DFT results

formula	system	method	remark	result
anatase TiO$_2$:Er,Ta (1 Er and 1 Ta at Ti sites, 8-formula-unit cell)	lowest arrangement found, stress-free, space group P1, the ideal anatase cell's axes a ≤ b, single domain at 0 K and fixed strain	LDA	the same calculation in r2SCAN+rVV10 missed its lab check; a very soft mode makes the permittivity uncertain along one axis; the cell is polar, so this may be a frozen ferroelectric's response	mean static relative permittivity 70.5; total (electronic + ionic) dielectric constant along a 51.0; static relative permittivity along the b axis 138; total (ionic + electronic) dielectric constant in the c direction 21.9
m-HfO$_2$ (P21/c) with Zr on 50% of cation sites, layered dopant ordering in contiguous cation planes normal to the polar-phase c axis	stress-free, Hf16Zr16O64 cell	r2SCAN+rVV10	-	tr(ε^S)/3 (static, relative) 18.5; lowest principal static κ at fixed strain 15.1; intermediate principal clamped static permittivity ε^S 19.3; greatest principal value of the static relative permittivity tensor at zero strain change 21.1
tetragonal (P42/nmc) Hf0.5Zr0.5O2 with Si on 6.25% of the cation sites	clamped to the polar phase's (001) plane at +2% biaxial strain, in its own lowest orientation, one quasi-random Hf15Zr15Si2O64 cell	PBEsol	the same calculation in r2SCAN+rVV10 missed its lab check; the tetragonal cell is distorted, and is tetragonal only on average	tr(ε^S)/3 (static, relative) 22.2; out-of-plane static permittivity at fixed strain, fourfold axis in plane 24.5; lowest principal static κ at fixed strain 18.8; intermediate principal clamped static permittivity ε^S 23.2; greatest principal value of the static relative permittivity tensor at zero strain change 24.7
t-HfO$_2$ (space group P42/nmc) with 6.25% Si placed in adjacent cation planes in turn, the planes perpendicular to c of the polar phase	stress-free, Hf30Si2O64 cell	HSE06	the same calculation in r2SCAN+rVV10 missed its lab check; the tetragonal cell is distorted, and is tetragonal only on average; the cell is held, and may deform if free; linear only in small fields	tr(ε^S)/3 (static, relative) 33.2; lowest principal static κ at fixed strain 19.9; intermediate principal clamped static permittivity ε^S 34.4; greatest principal value of the static relative permittivity tensor at zero strain change 45.2
HfO$_2$:Sc (12.5 cat%) in the monoclinic P21/c phase with compensating V_O on 3.12% of sites	clamped to the polar phase's (001) plane at -2% biaxial strain, in its own lowest orientation, one quasi-random Hf28Sc4O62 cell	r2SCAN	not checked against measurements	tr(ε^S)/3 (static, relative) 16.4; strain-clamped static relative permittivity normal to the film, longest cell axis out of plane and unique twofold axis in plane 14.9; ⟨ε$_∞$⟩ 4.51; lowest principal static κ at fixed strain 14.2; intermediate principal clamped static permittivity ε^S 17.3; greatest principal value of the static relative permittivity tensor at zero strain change 17.6
Hf-substituted SrHfO$_3$ perovskite (1 Hf replacing Sr, 1 Sr vacancy, 8-f.u. cell)	lowest arrangement found, stress-free, space group Pmm2, pseudocubic axes a ≤ b ≤ c, single domain at 0 K and fixed strain	LDA	the same calculation in r2SCAN+rVV10 missed its lab check	mean static relative permittivity 28.2; total (electronic + ionic) dielectric constant along a 36.5; static relative permittivity along the b axis 24.8; total (ionic + electronic) dielectric constant in the c direction 23.3
coherent, periodic multilayer of rock-salt-type MgO and BeO with layers parallel to (001)	7 and 1 cation planes in turn, stress-free, space group P21, pseudocubic axes a ≤ b, single domain at 0 K and fixed strain	PBEsol	not checked against measurements; functionals give different space groups; r2SCAN+rVV10 misses the rise in permittivity seen in real (Be,Mg)O films	mean static relative permittivity 11.1; static dielectric constant along the stacking direction 13.0; total (electronic + ionic) dielectric constant along a 10.0; static relative permittivity along the b axis 10.2; total (ionic + electronic) dielectric constant in the c direction 13.0
undoped tetragonal Hf$_{0.5}$Zr$_{0.5}$O$_2$ (P42/nmc) with charge-uncompensated vacancies on 3.12% of O sites	clamped to the polar phase's (111) plane at 0% biaxial strain, in its own lowest orientation, one quasi-random Hf16Zr16O62 cell	PBEsol	the same calculation in r2SCAN+rVV10 missed its lab check	tr(ε^S)/3 (static, relative) 64.3; out-of-plane static dielectric constant (constant strain, fourfold axis ~55° from the surface normal) 70.0; lowest principal static κ at fixed strain 19.2; intermediate principal clamped static permittivity ε^S 75.1; greatest principal value of the static relative permittivity tensor at zero strain change 98.6
vacancy-compensated Cr-doped Pca2₁ HfO$_2$, Cr on 12.5% of cation sites and vacancies on 3.12% of O sites	stress-free, one quasi-random Hf28Cr4O62 cell	HSE06	-	tr(ε^S)/3 (static, relative) 20.7; static dielectric constant for E ∥ a (long axis), clamped cell 19.1; ε$_b$ at fixed strain (static) 20.9; κ along the polar axis c (static, fixed strain) 22.1
Hf$_{0.5}$Zr$_{0.5}$O$_2$:Lu (12.5 cat%) in the monoclinic P21/c phase with compensating V_O on 3.12% of sites	stress-free, one quasi-random Hf14Zr14Lu4O62 cell	HSE06	-	tr(ε^S)/3 (static, relative) 17.3; lowest principal static κ at fixed strain 14.9; intermediate principal clamped static permittivity ε^S 17.7; greatest principal value of the static relative permittivity tensor at zero strain change 19.2
TiO$_2$ in the anatase structure with 1 interstitial Sc accompanying 3 Sc-for-Ti substitution per 16 formula units	lowest arrangement found, stress-free, space group P1, the ideal anatase cell's axes a ≤ b, single domain at 0 K and fixed strain	PBEsol	the same calculation in r2SCAN+rVV10 missed its lab check; the cell is polar, so this may be a frozen ferroelectric's response	mean static relative permittivity 54.8; total (electronic + ionic) dielectric constant along a 70.6; static relative permittivity along the b axis 70.1; total (ionic + electronic) dielectric constant in the c direction 23.8
BaSnO$_3$ crystallized in a perovskite lattice	(110) film at +2% biaxial strain, space group Ibam, pseudocubic axes a ≤ b, single domain at 0 K and fixed strain	LDA	not checked against measurements; the gap is narrow, which makes responses unsure	mean static relative permittivity 21.8; static relative permittivity along the film normal 19.2; total (electronic + ionic) dielectric constant along a 21.1; static relative permittivity along the b axis 21.1; total (ionic + electronic) dielectric constant in the c direction 23.1